DFT-LDA gives an Al3Ge2Mg3Pt(10-10) slab (P-62m) (5.8 Å thick film) (remark: doubtful: it includes the strain energy of another functional's geometry) a surface energy γ of 1.15 J m⁻².